When La3HfSb5 [P63/mcm] (r2SCAN structure) is calculated with r²SCAN + Boltzmann transport with a constant mean free path (remark: not checked against measurements; without dispersion, so weakly bound layers or chains may lie too far apart), the Δρ_⊥/ρ_0 (orbital, averaged over three axes, Bλ = 100 T·nm) is 2.4 %, the Δρ_⊥/ρ_0 (orbital, averaged over three axes, Bλ = 1000 T·nm) is 35 %, the orbital contribution to the longitudinal magnetoresistance at Bλ = 100 T nm, averaged over x, y and z is 1.6 % and the orbital contribution to the longitudinal magnetoresistance at Bλ = 1000 T nm, averaged over x, y and z is 15 %. We ran HSE06 + Boltzmann transport with a constant mean free path on L12 PdCu3 [Pm-3m] (r2SCAN structure) (remark: not checked against measurements) and found that its Δρ_⊥/ρ_0 (orbital, averaged over three axes, Bλ = 100 T·nm) is 1.5 %, its Δρ_⊥/ρ_0 (orbital, averaged over three axes, Bλ = 1000 T·nm) is 21 %, its orbital contribution to the longitudinal magnetoresistance at Bλ = 100 T nm, averaged over x, y and z is 0.17 % and its orbital contribution to the longitudinal magnetoresistance at Bλ = 1000 T nm, averaged over x, y and z is 3.1 %. We ran HSE06 + Boltzmann transport with a constant mean free path on Ca2MgPd2 [Immm] (r2SCAN structure, axes a < b < c) (remark: not checked against measurements) and found that its Δρ_⊥/ρ_0 (orbital, averaged over three axes, Bλ = 100 T·nm) is 1.4 %, its Δρ_⊥/ρ_0 (orbital, averaged over three axes, Bλ = 1000 T·nm) is 33 %, its orbital contribution to the longitudinal magnetoresistance at Bλ = 100 T nm, averaged over x, y and z is 0.78 % and its orbital contribution to the longitudinal magnetoresistance at Bλ = 1000 T nm, averaged over x, y and z is 14 %. We ran r²SCAN + Boltzmann transport with a constant mean free path on Rh (r2SCAN structure) (remark: not checked against measurements) and found that its Δρ_⊥/ρ_0 (orbital, averaged over three axes, Bλ = 100 T·nm) is 0.71 %, its Δρ_⊥/ρ_0 (orbital, averaged over three axes, Bλ = 1000 T·nm) is 20 %, its orbital contribution to the longitudinal magnetoresistance at Bλ = 100 T nm, averaged over x, y and z is 0.43 % and its orbital contribution to the longitudinal magnetoresistance at Bλ = 1000 T nm, averaged over x, y and z is 9.5 %. We ran r²SCAN + Boltzmann transport with a constant mean free path on Hf5ZnSb3 [P63/mcm] (r2SCAN structure) (remark: not checked against measurements) and found that its Δρ_⊥/ρ_0 (orbital, averaged over three axes, Bλ = 100 T·nm) is 4.7 %, its Δρ_⊥/ρ_0 (orbital, averaged over three axes, Bλ = 1000 T·nm) is 69 %, its orbital contribution to the longitudinal magnetoresistance at Bλ = 100 T nm, averaged over x, y and z is 2.4 % and its orbital contribution to the longitudinal magnetoresistance at Bλ = 1000 T nm, averaged over x, y and z is 27 %. When Ba2Mg3Si4 [C2/m] (r2SCAN structure, axes b < a < c) is calculated with r²SCAN + Boltzmann transport with a constant mean free path (remark: not checked against measurements), the Δρ_⊥/ρ_0 (orbital, averaged over three axes, Bλ = 100 T·nm) is 7.2 %, the Δρ_⊥/ρ_0 (orbital, averaged over three axes, Bλ = 1000 T·nm) is 200 %, the orbital contribution to the longitudinal magnetoresistance at Bλ = 100 T nm, averaged over x, y and z is 3.3 % and the orbital contribution to the longitudinal magnetoresistance at Bλ = 1000 T nm, averaged over x, y and z is 44 %. When cubic Laves phase Au2Pb (r2SCAN structure) is calculated with r²SCAN + SOC + Boltzmann transport with a constant mean free path (remark: not checked against measurements), the Δρ_⊥/ρ_0 (orbital, averaged over three axes, Bλ = 100 T·nm) is 8.9 %, the Δρ_⊥/ρ_0 (orbital, averaged over three axes, Bλ = 1000 T·nm) is 270 %, the orbital contribution to the longitudinal magnetoresistance at Bλ = 100 T nm, averaged over x, y and z is 2.4 % and the orbital contribution to the longitudinal magnetoresistance at Bλ = 1000 T nm, averaged over x, y and z is 21 %. We ran LAK + Boltzmann transport with a constant mean free path on ZrReSi [P-62m] (r2SCAN structure) (remark: not checked against measurements) and found that its Δρ_⊥/ρ_0 (orbital, averaged over three axes, Bλ = 100 T·nm) is 1.2 %, its Δρ_⊥/ρ_0 (orbital, averaged over three axes, Bλ = 1000 T·nm) is 29 %, its orbital contribution to the longitudinal magnetoresistance at Bλ = 100 T nm, averaged over x, y and z is 0.63 % and its orbital contribution to the longitudinal magnetoresistance at Bλ = 1000 T nm, averaged over x, y and z is 8.6 %. We ran HSE06 + Boltzmann transport with a constant mean free path on FeB-type YNi (r2SCAN structure, axes b < c < a) (remark: not checked against measurements) and found that its Δρ_⊥/ρ_0 (orbital, averaged over three axes, Bλ = 100 T·nm) is 1.0 %, its Δρ_⊥/ρ_0 (orbital, averaged over three axes, Bλ = 1000 T·nm) is 35 %, its orbital contribution to the longitudinal magnetoresistance at Bλ = 100 T nm, averaged over x, y and z is 0.68 % and its orbital contribution to the longitudinal magnetoresistance at Bλ = 1000 T nm, averaged over x, y and z is 20 %. When RhP3 [Im-3] (r2SCAN structure) is calculated with PBEsol + Boltzmann transport with a constant mean free path (remark: not checked against measurements; its Fermi surface is small, so slight doping could change this greatly), the Δρ_⊥/ρ_0 (orbital, averaged over three axes, Bλ = 100 T·nm) is 2.7 %, the Δρ_⊥/ρ_0 (orbital, averaged over three axes, Bλ = 1000 T·nm) is 110 %, the orbital contribution to the longitudinal magnetoresistance at Bλ = 100 T nm, averaged over x, y and z is 1.0 % and the orbital contribution to the longitudinal magnetoresistance at Bλ = 1000 T nm, averaged over x, y and z is 9.8 %. We ran r²SCAN + SOC + Boltzmann transport with a constant mean free path on Ta6S [P-1] (r2SCAN structure, axes a < c < b) (remark: not checked against measurements) and found that its Δρ_⊥/ρ_0 (orbital, averaged over three axes, Bλ = 100 T·nm) is 3.2 %, its Δρ_⊥/ρ_0 (orbital, averaged over three axes, Bλ = 1000 T·nm) is 93 %, its orbital contribution to the longitudinal magnetoresistance at Bλ = 100 T nm, averaged over x, y and z is 1.6 % and its orbital contribution to the longitudinal magnetoresistance at Bλ = 1000 T nm, averaged over x, y and z is 36 %. When SrHg2Sn2 [C2/m] (r2SCAN structure, axes b < c < a) is calculated with HSE06 + Boltzmann transport with a constant mean free path (remark: not checked against measurements), the Δρ_⊥/ρ_0 (orbital, averaged over three axes, Bλ = 100 T·nm) is 3.8 %, the Δρ_⊥/ρ_0 (orbital, averaged over three axes, Bλ = 1000 T·nm) is 98 %, the orbital contribution to the longitudinal magnetoresistance at Bλ = 100 T nm, averaged over x, y and z is 1.8 % and the orbital contribution to the longitudinal magnetoresistance at Bλ = 1000 T nm, averaged over x, y and z is 29 %. We ran HSE06 + Boltzmann transport with a constant mean free path on Nb5GaSn2 [I4/mcm] (r2SCAN structure) (remark: not checked against measurements) and found that its Δρ_⊥/ρ_0 (orbital, averaged over three axes, Bλ = 100 T·nm) is 4.9 %, its Δρ_⊥/ρ_0 (orbital, averaged over three axes, Bλ = 1000 T·nm) is 74 %, its orbital contribution to the longitudinal magnetoresistance at Bλ = 100 T nm, averaged over x, y and z is 2.3 % and its orbital contribution to the longitudinal magnetoresistance at Bλ = 1000 T nm, averaged over x, y and z is 21 %. We ran PBEsol + Boltzmann transport with a constant mean free path on Cu3Au-type NaPb3 (r2SCAN structure) (remark: not checked against measurements) and found that its Δρ_⊥/ρ_0 (orbital, averaged over three axes, Bλ = 100 T·nm) is 2.3 %, its Δρ_⊥/ρ_0 (orbital, averaged over three axes, Bλ = 1000 T·nm) is 44 %, its orbital contribution to the longitudinal magnetoresistance at Bλ = 100 T nm, averaged over x, y and z is 1.1 % and its orbital contribution to the longitudinal magnetoresistance at Bλ = 1000 T nm, averaged over x, y and z is 20 %. When ZrRu3C [Pm-3m] (r2SCAN structure) is calculated with HSE06 + Boltzmann transport with a constant mean free path (remark: not checked against measurements), the Δρ_⊥/ρ_0 (orbital, averaged over three axes, Bλ = 100 T·nm) is 0.35 %, the Δρ_⊥/ρ_0 (orbital, averaged over three axes, Bλ = 1000 T·nm) is 26 %, the orbital contribution to the longitudinal magnetoresistance at Bλ = 100 T nm, averaged over x, y and z is 0.017 % and the orbital contribution to the longitudinal magnetoresistance at Bλ = 1000 T nm, averaged over x, y and z is 0.51 %. We ran r²SCAN + Boltzmann transport with a constant mean free path on Fe2P-type Pd2Ge (r2SCAN structure) (remark: not checked against measurements) and found that its Δρ_⊥/ρ_0 (orbital, averaged over three axes, Bλ = 100 T·nm) is 2.4 %, its Δρ_⊥/ρ_0 (orbital, averaged over three axes, Bλ = 1000 T·nm) is 55 %, its orbital contribution to the longitudinal magnetoresistance at Bλ = 100 T nm, averaged over x, y and z is 0.75 % and its orbital contribution to the longitudinal magnetoresistance at Bλ = 1000 T nm, averaged over x, y and z is 13 %. We ran r²SCAN + SOC + Boltzmann transport with a constant mean free path on LiPdH [P4/mmm] (r2SCAN structure) (remark: not checked against measurements) and found that its Δρ_⊥/ρ_0 (orbital, averaged over three axes, Bλ = 100 T·nm) is 0.18 %, its Δρ_⊥/ρ_0 (orbital, averaged over three axes, Bλ = 1000 T·nm) is 9.3 %, its orbital contribution to the longitudinal magnetoresistance at Bλ = 100 T nm, averaged over x, y and z is 0.014 % and its orbital contribution to the longitudinal magnetoresistance at Bλ = 1000 T nm, averaged over x, y and z is 0.78 %. When LaCu2 [P6/mmm] (r2SCAN structure) is calculated with PBEsol + Boltzmann transport with a constant mean free path (remark: not checked against measurements), the Δρ_⊥/ρ_0 (orbital, averaged over three axes, Bλ = 100 T·nm) is 0.94 %, the Δρ_⊥/ρ_0 (orbital, averaged over three axes, Bλ = 1000 T·nm) is 34 %, the orbital contribution to the longitudinal magnetoresistance at Bλ = 100 T nm, averaged over x, y and z is 0.43 % and the orbital contribution to the longitudinal magnetoresistance at Bλ = 1000 T nm, averaged over x, y and z is 11 %. We ran LAK + Boltzmann transport with a constant mean free path on TaN [P-62m] (r2SCAN structure) (remark: not checked against measurements) and found that its Δρ_⊥/ρ_0 (orbital, averaged over three axes, Bλ = 100 T·nm) is 0.34 %, its Δρ_⊥/ρ_0 (orbital, averaged over three axes, Bλ = 1000 T·nm) is 23 %, its orbital contribution to the longitudinal magnetoresistance at Bλ = 100 T nm, averaged over x, y and z is 0.026 % and its orbital contribution to the longitudinal magnetoresistance at Bλ = 1000 T nm, averaged over x, y and z is 1.1 %. When Rh2MoO6 [P42/mnm] (r2SCAN structure) is calculated with PBEsol + Boltzmann transport with a constant mean free path (remark: not checked against measurements; it has a gap, or nearly one, in some functional, so may be no metal), the Δρ_⊥/ρ_0 (orbital, averaged over three axes, Bλ = 100 T·nm) is 1.5 %, the Δρ_⊥/ρ_0 (orbital, averaged over three axes, Bλ = 1000 T·nm) is 38 %, the orbital contribution to the longitudinal magnetoresistance at Bλ = 100 T nm, averaged over x, y and z is 0.64 % and the orbital contribution to the longitudinal magnetoresistance at Bλ = 1000 T nm, averaged over x, y and z is 12 %. We ran r²SCAN + SOC + Boltzmann transport with a constant mean free path on Heusler ScNi2Ga (r2SCAN structure) (remark: not checked against measurements) and found that its Δρ_⊥/ρ_0 (orbital, averaged over three axes, Bλ = 100 T·nm) is 0.76 %, its Δρ_⊥/ρ_0 (orbital, averaged over three axes, Bλ = 1000 T·nm) is 24 %, its orbital contribution to the longitudinal magnetoresistance at Bλ = 100 T nm, averaged over x, y and z is 0.23 % and its orbital contribution to the longitudinal magnetoresistance at Bλ = 1000 T nm, averaged over x, y and z is 6.9 %. We ran PBEsol + Boltzmann transport with a constant mean free path on D019 MoRh3 [P63/mmc] (r2SCAN structure) (remark: not checked against measurements) and found that its Δρ_⊥/ρ_0 (orbital, averaged over three axes, Bλ = 100 T·nm) is 1.1 %, its Δρ_⊥/ρ_0 (orbital, averaged over three axes, Bλ = 1000 T·nm) is 35 %, its orbital contribution to the longitudinal magnetoresistance at Bλ = 100 T nm, averaged over x, y and z is 0.35 % and its orbital contribution to the longitudinal magnetoresistance at Bλ = 1000 T nm, averaged over x, y and z is 6.7 %. We ran PBEsol + Boltzmann transport with a constant mean free path on YAuAl [Pnma] (r2SCAN structure, axes b < a < c) (remark: not checked against measurements) and found that its Δρ_⊥/ρ_0 (orbital, averaged over three axes, Bλ = 100 T·nm) is 2.4 %, its Δρ_⊥/ρ_0 (orbital, averaged over three axes, Bλ = 1000 T·nm) is 52 %, its orbital contribution to the longitudinal magnetoresistance at Bλ = 100 T nm, averaged over x, y and z is 1.3 % and its orbital contribution to the longitudinal magnetoresistance at Bλ = 1000 T nm, averaged over x, y and z is 24 %. When TaCoSi [Pnma] (r2SCAN structure, axes b < a < c) is calculated with LAK + Boltzmann transport with a constant mean free path (remark: not checked against measurements), the Δρ_⊥/ρ_0 (orbital, averaged over three axes, Bλ = 100 T·nm) is 2.0 %, the Δρ_⊥/ρ_0 (orbital, averaged over three axes, Bλ = 1000 T·nm) is 65 %, the orbital contribution to the longitudinal magnetoresistance at Bλ = 100 T nm, averaged over x, y and z is 0.72 % and the orbital contribution to the longitudinal magnetoresistance at Bλ = 1000 T nm, averaged over x, y and z is 18 %.